DFT results

Formula, Space group, System, Theory, Remark, Result
YAG garnet, -, "substitutional Cr impurity at the Al site, site 16a, first shell 6 × O at 1.92 Å on average, μ_i = μ_i(elemental)", HSE06 hybrid DFT, a hybrid suits this metal reservoir poorly; not checked against measurements, midgap formation energy 1.90 eV; favored charge state for the Fermi level at the gap center 0.00 e; ΔE_f(q = +2) with the Fermi energy at the VBM 0.10 eV; ΔE_f(q = +1) with the Fermi energy at the VBM 0.29 eV; ΔE_f(q = 0) with the Fermi energy at the VBM 1.90 eV; ΔE_f(q = -1) with the Fermi energy at the VBM 7.66 eV
o-hafnium oxide, "Pca21, No. 29", "Y–Y complex (Y_Hf–Y_Hf), charge -1, spin 1/2, about C1 symmetry, nucleus: Y with 7 O at 2.19 to 2.33 Å, part of the defect, 3.86 Å from the atom with the most spin", PBEsol on HSE06 geometries, this charge is never the stable one; the electron may be partly the host's own, net unpaired spin inside the atomic Voronoi polyhedron -0.001 electrons